First-principles data

dissociation of adsorbed MoF6 into adsorbed MoF5 and adsorbed F on the Si-terminated (110) surface of Mo3Si precovered with 14.8 F per nm², surface cell area 1.35 nm²
functional: r²SCAN+rVV10//rev-vdW-DF2
remark: the same calculation in rev-vdW-DF2 missed its lab check on clean surfaces' barriers; the layer has a lower arrangement that the search missed; the saddle has no imaginary mode on a rigid slab; the surface itself rearranges; the layer rearranges into a higher form than its reference, and a lower one may exist; may include a further rebuilding of the surface; it binds differently on the clean surface
energy of the transition state less that on the clean surface, both relative to the gas: 0.99 eV

amorphous In-Ga-Zn-O (In:Ga:Zn = 2:3:1), In atom (bonded to 5 O; 3.02 Å from the defect) at an O vacancy holding one H (charge +1; as H on metal; the missing O was bonded to 1 In and 2 Ga; nearest metals Ga at 1.6 Å, In at 2.5 Å, Ga at 2.8 Å, Ga at 2.8 Å and In at 3.2 Å)
functional: r2SCAN
remark: not checked against measurements; a learned potential made the glass; includes a lasting rearrangement of the glass; without the cell's charged background, about 0.2 eV higher per unit of positive charge; with the core hole its sign may differ
initial-state In 1s binding-energy shift (relative to its element's mean in the defect-free film): 0.30 eV
initial-state In 1s binding-energy shift (relative to the same atom without the defect): 0.00 eV

m-HfO2, (Zr_Hf–C_O) defect complex, defect charge +3, S = 1/2, O position (3 × Hf, d_avg = 2.08 Å), ~C1 point symmetry
functional: DD-PBE0 on HSE06 geometries
net spin on all the C atoms: 0.54 electrons
net spin on all the Hf atoms: 0.16 electrons
net spin on all the O atoms: 0.29 electrons
net spin on all the Zr atoms: 0.01 electrons

subsurface boron occupying an interstitial position in Ir(100), B coverage of 1.7 atoms/nm², most favorable site 2.15 to 4.3 Å beneath the surface
functional: BEEF-vdW on rescaled rev-vdW-DF2 geometries
remark: the same calculation in rev-vdW-DF2 missed its lab check on pure metals; the real surface reconstructs, unlike this one
absorption energy (B taken from gaseous BH3 minus 3/2 H2, negative if exothermic): -0.39 eV
energy relative to B on the surface: 1.83 eV

Rh(CO)2* → Rh(CO)* + CO* on Al(CH3)-precovered (5.9 nm⁻²) Al/Rh-terminated RhAl(110), surface cell area 1.01 nm²
functional: harmonic transition-state theory on rev-vdW-DF2
remark: this method missed its lab check on clean surfaces' barriers; the saddle has no imaginary mode on a rigid slab
log10 of the forward rate constant in s⁻¹ (200 °C): 7.8
log10 of the forward rate constant in s⁻¹ (300 °C): 8.7
log10 of the forward rate constant in s⁻¹ (400 °C): 9.3

monoclinic (P21/c) ZrO2 with Al on 6.25% of the cation sites and Ta on 6.25% of the cation sites, clamped to the polar phase's (001) plane at 0% biaxial strain, in its own lowest orientation, one quasi-random Zr28Al2Ta2O64 cell
functional: HSE06 on r²SCAN+rVV10 geometries
remark: not checked against measurements
energy relative to the polar Pca21 film: -38.4 meV per formula unit

non-crystalline Ga-Zn oxide of metal composition Ga:Zn = 5:1, O atom (bonded to 2 Ga and 1 Zn; 3.91 Å from the defect) at an O vacancy holding two H (charge 0; as two H on metals; the missing O was bonded to 3 Ga; nearest metals Ga at 1.7 Å, Ga at 1.9 Å, Ga at 2.3 Å, Ga at 3.3 Å and Ga at 3.4 Å)
functional: LAK on r²SCAN geometries
remark: such values missed their lab check; a learned potential made the glass
quadrupole coupling C_Q of ¹⁷O: 5.86 MHz

glassy Ga2O3, O atom (bonded to 3 Ga; 1.97 Å from the defect) at an O vacancy with one H 3.0 Å away (charge -1; as H on metal; the missing O was bonded to 3 Ga; the metals nearest to the vacant site are Ga at 1.0 Å, Ga at 1.8 Å, Ga at 2.5 Å, Ga at 3.0 Å and Ga at 3.2 Å)
functional: r2SCAN
remark: not checked against measurements; a learned potential made the glass; metals trap two of the electrons; includes a lasting rearrangement of the glass; without the cell's charged background, about 0.2 eV higher per unit of positive charge; with the core hole its sign may differ
initial-state O 1s binding-energy shift (relative to its element's mean in the defect-free film): -0.24 eV
initial-state O 1s binding-energy shift (relative to the same atom without the defect): 0.43 eV